{"formula": "NbWTe4", "sg": "P-6m2", "case": "neutral W vacancy, 24-atom cell, from the pure elements", "xc": "LDA", "remark": "doubtful: it includes the strain energy of another functional's geometry", "defect formation enthalpy ΔH_f [eV]": 2.32}
{"formula": "Al2C4Nb3Ti3", "sg": "No. 156", "case": "titanium-site scandium (site 2 of 3), 16.7% Sc", "xc": "rSCAN", "DOS within ~0.4 eV of E_F [states/eV per atom]": 0.296}
{"formula": "cubic AsGa", "case": "(110) surface plane, 10.0 Å film", "measured": "ionisation energy 5.47 eV ((110) face, 300 K, photoelectric threshold)", "xc": "PBE", "ionization potential [eV]": 4.83}
{"formula": "Se4SnTi", "sg": "No. 156", "case": "neutral selenium vacancy (site 2 of 4), 24-atom cell, from the pure elements", "xc": "MACE-MPA-0 (machine-learned potential)", "remark": "doubtful: it includes the strain energy of another functional's geometry", "defect formation enthalpy ΔH_f [eV]": 1.13}
{"formula": "FeSb3", "sg": "No. 204", "measured": "a = 9.212 Å (skutterudite)", "xc": "PBEsol", "lattice parameter along the a axis [angstrom]": 9.042}
{"formula": "HfB2", "sg": "P-3m1", "case": "Y substituting for Hf, 1 in 18", "xc": "PET-MAD-S 1.6 (machine-learned potential)", "substitution energy E_sub [eV]": 1.56}
{"formula": "CrB-type YGe", "sg": "Cmcm", "case": "(010) surface, 16.1 Å film", "xc": "PBE", "mean nearest-neighbour (NN) spacing [angstrom]": 2.850, "film thickness (nucleus to nucleus) [angstrom]": 13.54, "shortest interatomic contact [angstrom]": 2.691}
{"formula": "TiN", "sg": "I4/mmm", "case": "Nb substituting for Ti, under +2.25% of biaxial strain in the (001) plane, 1 in 16", "xc": "PBE", "DOS within ~0.4 eV of E_F [states/eV per atom]": 0.452}